r2SCAN+SOC run on Mg2Sn2AsP3 (space group C2, monoclinic), electron carriers finished: Seebeck coefficient S at T = 900 K and doping concentration 1e+18 cm⁻³ = -578 μV K⁻¹, Seebeck coefficient S at T = 900 K and doping concentration 1e+19 cm⁻³ = -392 μV K⁻¹, Seebeck coefficient S at T = 900 K and doping concentration 1e+20 cm⁻³ = -260 μV K⁻¹, Seebeck coefficient S at T = 900 K and doping concentration 1e+21 cm⁻³ = -152 μV K⁻¹
r2SCAN+SOC run on RhBi2 (space group P21/c), holes (remark: The undoped crystal's own electrons and holes change the coefficient by 10 μV/K or more up to 10²⁰ per cm³ at 300 K, up to 10²¹ at 600 K and up to 10²¹ at 900 K, and the second set's often at heavier doping and lower temperature too. Those values, of which some even have their sign reversed, hang on the overlap, and on giving electrons and holes the same relaxation time. HSE06 gives these bands no gap) finished: Seebeck coefficient S at T = 900 K and doping concentration 1e+18 cm⁻³ = -13 μV K⁻¹, Seebeck coefficient S at T = 900 K and doping concentration 1e+19 cm⁻³ = -12 μV K⁻¹, Seebeck coefficient S at T = 900 K and doping concentration 1e+20 cm⁻³ = 0 μV K⁻¹, Seebeck coefficient S at T = 900 K and doping concentration 1e+21 cm⁻³ = 68 μV K⁻¹
HSE06+SOC run on β-magnesium molybdate, holes in the valence band (remark: The holes are so heavy that they may hop rather than move in bands, which the calculation assumes) finished: Seebeck coefficient S at T = 900 K and doping concentration 1e+18 cm⁻³ = 863 μV K⁻¹, Seebeck coefficient S at T = 900 K and doping concentration 1e+19 cm⁻³ = 665 μV K⁻¹, Seebeck coefficient S at T = 900 K and doping concentration 1e+20 cm⁻³ = 467 μV K⁻¹, Seebeck coefficient S at T = 900 K and doping concentration 1e+21 cm⁻³ = 273 μV K⁻¹
r2SCAN+SOC run on RbF·H2O (space group Pnma, orthorhombic), holes in the valence band (remark: The holes are so heavy that they may hop rather than move in bands, which the calculation assumes) finished: Seebeck coefficient S at T = 900 K and doping concentration 1e+18 cm⁻³ = 883 μV K⁻¹, Seebeck coefficient S at T = 900 K and doping concentration 1e+19 cm⁻³ = 685 μV K⁻¹, Seebeck coefficient S at T = 900 K and doping concentration 1e+20 cm⁻³ = 486 μV K⁻¹, Seebeck coefficient S at T = 900 K and doping concentration 1e+21 cm⁻³ = 287 μV K⁻¹
HSE06+SOC run on niobium dioxide (NbO2) (space group P21/c, monoclinic), electron carriers finished: Seebeck coefficient S at T = 900 K and doping concentration 1e+18 cm⁻³ = -455 μV K⁻¹, Seebeck coefficient S at T = 900 K and doping concentration 1e+19 cm⁻³ = -531 μV K⁻¹, Seebeck coefficient S at T = 900 K and doping concentration 1e+20 cm⁻³ = -355 μV K⁻¹, Seebeck coefficient S at T = 900 K and doping concentration 1e+21 cm⁻³ = -156 μV K⁻¹
r2SCAN+SOC run on ZnPtTeO6 (space group P-31c, trigonal), holes in the valence band finished: Seebeck coefficient S at T = 900 K and doping concentration 1e+18 cm⁻³ = 847 μV K⁻¹, Seebeck coefficient S at T = 900 K and doping concentration 1e+19 cm⁻³ = 648 μV K⁻¹, Seebeck coefficient S at T = 900 K and doping concentration 1e+20 cm⁻³ = 450 μV K⁻¹, Seebeck coefficient S at T = 900 K and doping concentration 1e+21 cm⁻³ = 249 μV K⁻¹
r2SCAN+SOC run on B1 thulium antimonide, holes in the valence band (remark: The undoped crystal's own electrons and holes change the coefficient by 10 μV/K or more up to 10²¹ per cm³ at 300 K, up to 10²¹ at 600 K and up to 10²¹ at 900 K, and the second set's often at heavier doping and lower temperature too. Those values, of which some even have their sign reversed, hang on the overlap, and on giving electrons and holes the same relaxation time. r2SCAN can close a real gap. In the DFT code and without spin-orbit coupling, HSE06 gives these bands no gap) finished: Seebeck coefficient S at T = 900 K and doping concentration 1e+18 cm⁻³ = -18 μV K⁻¹, Seebeck coefficient S at T = 900 K and doping concentration 1e+19 cm⁻³ = -18 μV K⁻¹, Seebeck coefficient S at T = 900 K and doping concentration 1e+20 cm⁻³ = -17 μV K⁻¹, Seebeck coefficient S at T = 900 K and doping concentration 1e+21 cm⁻³ = 7 μV K⁻¹
HSE06+SOC run on Cu3PSe3S (space group Cm), electrons finished: Seebeck coefficient S at T = 900 K and doping concentration 1e+18 cm⁻³ = -599 μV K⁻¹, Seebeck coefficient S at T = 900 K and doping concentration 1e+19 cm⁻³ = -414 μV K⁻¹, Seebeck coefficient S at T = 900 K and doping concentration 1e+20 cm⁻³ = -234 μV K⁻¹, Seebeck coefficient S at T = 900 K and doping concentration 1e+21 cm⁻³ = -107 μV K⁻¹
r2SCAN+SOC run on half-Heusler FeTiTe, electron carriers (remark: The undoped crystal's own electrons and holes change the coefficient by 10 μV/K or more up to 10¹⁸ per cm³ at 900 K, and the second set's often at heavier doping and lower temperature too. Those values hang on the gap, and on giving electrons and holes the same relaxation time. r2SCAN usually makes a gap too narrow) finished: Seebeck coefficient S at T = 900 K and doping concentration 1e+18 cm⁻³ = -680 μV K⁻¹, Seebeck coefficient S at T = 900 K and doping concentration 1e+19 cm⁻³ = -581 μV K⁻¹, Seebeck coefficient S at T = 900 K and doping concentration 1e+20 cm⁻³ = -388 μV K⁻¹, Seebeck coefficient S at T = 900 K and doping concentration 1e+21 cm⁻³ = -224 μV K⁻¹
HSE06+SOC run on BiTeSe (space group C2/m), electrons finished: Seebeck coefficient S at T = 900 K and doping concentration 1e+18 cm⁻³ = -1 μV K⁻¹, Seebeck coefficient S at T = 900 K and doping concentration 1e+19 cm⁻³ = -35 μV K⁻¹, Seebeck coefficient S at T = 900 K and doping concentration 1e+20 cm⁻³ = -169 μV K⁻¹
HSE06+SOC run on ZrVO4F (space group C2/m, monoclinic), electron carriers finished: Seebeck coefficient S at T = 900 K and doping concentration 1e+18 cm⁻³ = -701 μV K⁻¹, Seebeck coefficient S at T = 900 K and doping concentration 1e+19 cm⁻³ = -503 μV K⁻¹, Seebeck coefficient S at T = 900 K and doping concentration 1e+20 cm⁻³ = -307 μV K⁻¹, Seebeck coefficient S at T = 900 K and doping concentration 1e+21 cm⁻³ = -127 μV K⁻¹
r2SCAN+SOC run on Se2O5 (space group P21/c), holes finished: Seebeck coefficient S at T = 900 K and doping concentration 1e+18 cm⁻³ = 786 μV K⁻¹, Seebeck coefficient S at T = 900 K and doping concentration 1e+19 cm⁻³ = 588 μV K⁻¹, Seebeck coefficient S at T = 900 K and doping concentration 1e+20 cm⁻³ = 390 μV K⁻¹, Seebeck coefficient S at T = 900 K and doping concentration 1e+21 cm⁻³ = 197 μV K⁻¹
r2SCAN+SOC run on CaTi(SO4)3 (space group R3c), electrons (remark: The electrons are so heavy that they may hop rather than move in bands, which the calculation assumes) finished: Seebeck coefficient S at T = 900 K and doping concentration 1e+18 cm⁻³ = -819 μV K⁻¹, Seebeck coefficient S at T = 900 K and doping concentration 1e+19 cm⁻³ = -621 μV K⁻¹, Seebeck coefficient S at T = 900 K and doping concentration 1e+20 cm⁻³ = -422 μV K⁻¹, Seebeck coefficient S at T = 900 K and doping concentration 1e+21 cm⁻³ = -222 μV K⁻¹
HSE06+SOC run on YAgCr2O8 (space group I-4, tetragonal), holes in the valence band (remark: The holes are so heavy that they may hop rather than move in bands, which the calculation assumes) finished: Seebeck coefficient S at T = 900 K and doping concentration 1e+18 cm⁻³ = 842 μV K⁻¹, Seebeck coefficient S at T = 900 K and doping concentration 1e+19 cm⁻³ = 643 μV K⁻¹, Seebeck coefficient S at T = 900 K and doping concentration 1e+20 cm⁻³ = 445 μV K⁻¹, Seebeck coefficient S at T = 900 K and doping concentration 1e+21 cm⁻³ = 247 μV K⁻¹
r2SCAN+SOC run on YbMg2Sb2 (space group P-3m1, trigonal), electron carriers (remark: The undoped crystal's own electrons and holes change the coefficient by 10 μV/K or more up to 10²⁰ per cm³ at 300 K, up to 10²⁰ at 600 K and up to 10²¹ at 900 K, and the second set's often at heavier doping and lower temperature too. Those values hang on the overlap, and on giving electrons and holes the same relaxation time. r2SCAN can close a real gap. HSE06 gives these bands a gap of 0.65 eV) finished: Seebeck coefficient S at T = 900 K and doping concentration 1e+18 cm⁻³ = -81 μV K⁻¹, Seebeck coefficient S at T = 900 K and doping concentration 1e+19 cm⁻³ = -81 μV K⁻¹, Seebeck coefficient S at T = 900 K and doping concentration 1e+20 cm⁻³ = -80 μV K⁻¹, Seebeck coefficient S at T = 900 K and doping concentration 1e+21 cm⁻³ = -68 μV K⁻¹
HSE06+SOC run on Ca4PNSe (space group Cmcm, orthorhombic), electron carriers finished: Seebeck coefficient S at T = 900 K and doping concentration 1e+18 cm⁻³ = -533 μV K⁻¹, Seebeck coefficient S at T = 900 K and doping concentration 1e+19 cm⁻³ = -337 μV K⁻¹, Seebeck coefficient S at T = 900 K and doping concentration 1e+20 cm⁻³ = -156 μV K⁻¹
HSE06+SOC run on Ca5Al2P6 (space group Pbam, orthorhombic), holes in the valence band finished: Seebeck coefficient S at T = 900 K and doping concentration 1e+18 cm⁻³ = 638 μV K⁻¹, Seebeck coefficient S at T = 900 K and doping concentration 1e+19 cm⁻³ = 459 μV K⁻¹, Seebeck coefficient S at T = 900 K and doping concentration 1e+20 cm⁻³ = 259 μV K⁻¹, Seebeck coefficient S at T = 900 K and doping concentration 1e+21 cm⁻³ = 48 μV K⁻¹
HSE06+SOC run on iridarsenite (iridium diarsenide), electron carriers finished: Seebeck coefficient S at T = 900 K and doping concentration 1e+18 cm⁻³ = -734 μV K⁻¹, Seebeck coefficient S at T = 900 K and doping concentration 1e+19 cm⁻³ = -566 μV K⁻¹, Seebeck coefficient S at T = 900 K and doping concentration 1e+20 cm⁻³ = -371 μV K⁻¹, Seebeck coefficient S at T = 900 K and doping concentration 1e+21 cm⁻³ = -192 μV K⁻¹
r2SCAN+SOC run on LiLa4CuO8 (space group Cmmm), electrons (remark: The undoped crystal's own electrons and holes change the coefficient by 10 μV/K or more up to 10¹⁸ per cm³ at 900 K, and the second set's often at heavier doping and lower temperature too. Those values hang on the gap, and on giving electrons and holes the same relaxation time. r2SCAN usually makes a gap too narrow. HSE06 gives these bands a gap of 2.64 eV) finished: Seebeck coefficient S at T = 900 K and doping concentration 1e+18 cm⁻³ = -419 μV K⁻¹, Seebeck coefficient S at T = 900 K and doping concentration 1e+19 cm⁻³ = -554 μV K⁻¹, Seebeck coefficient S at T = 900 K and doping concentration 1e+20 cm⁻³ = -364 μV K⁻¹, Seebeck coefficient S at T = 900 K and doping concentration 1e+21 cm⁻³ = -165 μV K⁻¹
r2SCAN+SOC run on ZnSnTeO6 (space group P321, trigonal), electron carriers finished: Seebeck coefficient S at T = 900 K and doping concentration 1e+18 cm⁻³ = -468 μV K⁻¹, Seebeck coefficient S at T = 900 K and doping concentration 1e+19 cm⁻³ = -274 μV K⁻¹, Seebeck coefficient S at T = 900 K and doping concentration 1e+20 cm⁻³ = -109 μV K⁻¹
r2SCAN+SOC run on ZrTi2Ni9 (space group R-3m, rhombohedral), holes in the valence band (remark: The undoped crystal's own electrons and holes change the coefficient by 10 μV/K or more up to 10²¹ per cm³ at 300 K, up to 10²¹ at 600 K and up to 10²¹ at 900 K, and the second set's often at heavier doping and lower temperature too. Those values, of which some even have their sign reversed, hang on the overlap, and on giving electrons and holes the same relaxation time. HSE06 gives these bands no gap) finished: Seebeck coefficient S at T = 900 K and doping concentration 1e+18 cm⁻³ = 8 μV K⁻¹, Seebeck coefficient S at T = 900 K and doping concentration 1e+19 cm⁻³ = 8 μV K⁻¹, Seebeck coefficient S at T = 900 K and doping concentration 1e+20 cm⁻³ = 9 μV K⁻¹, Seebeck coefficient S at T = 900 K and doping concentration 1e+21 cm⁻³ = 20 μV K⁻¹
HSE06+SOC run on molybdenum trioxide (MoO3) (space group P4/nmm, tetragonal), electron carriers finished: Seebeck coefficient S at T = 900 K and doping concentration 1e+18 cm⁻³ = -409 μV K⁻¹, Seebeck coefficient S at T = 900 K and doping concentration 1e+19 cm⁻³ = -386 μV K⁻¹, Seebeck coefficient S at T = 900 K and doping concentration 1e+20 cm⁻³ = -196 μV K⁻¹, Seebeck coefficient S at T = 900 K and doping concentration 1e+21 cm⁻³ = -40 μV K⁻¹
r2SCAN+SOC run on Li2VO2(PO4) (space group Pna21), holes (remark: The holes are so heavy that they may hop rather than move in bands, which the calculation assumes) finished: Seebeck coefficient S at T = 900 K and doping concentration 1e+18 cm⁻³ = 860 μV K⁻¹, Seebeck coefficient S at T = 900 K and doping concentration 1e+19 cm⁻³ = 661 μV K⁻¹, Seebeck coefficient S at T = 900 K and doping concentration 1e+20 cm⁻³ = 463 μV K⁻¹, Seebeck coefficient S at T = 900 K and doping concentration 1e+21 cm⁻³ = 265 μV K⁻¹
r2SCAN+SOC run on YbCd2Sb2 (space group P-3m1, trigonal), electron carriers (remark: The undoped crystal's own electrons and holes change the coefficient by 10 μV/K or more up to 10²⁰ per cm³ at 300 K, up to 10²⁰ at 600 K and up to 10²¹ at 900 K, and the second set's often at heavier doping and lower temperature too. Those values hang on the overlap, and on giving electrons and holes the same relaxation time. r2SCAN can close a real gap) finished: Seebeck coefficient S at T = 900 K and doping concentration 1e+18 cm⁻³ = -76 μV K⁻¹, Seebeck coefficient S at T = 900 K and doping concentration 1e+19 cm⁻³ = -76 μV K⁻¹, Seebeck coefficient S at T = 900 K and doping concentration 1e+20 cm⁻³ = -75 μV K⁻¹, Seebeck coefficient S at T = 900 K and doping concentration 1e+21 cm⁻³ = -65 μV K⁻¹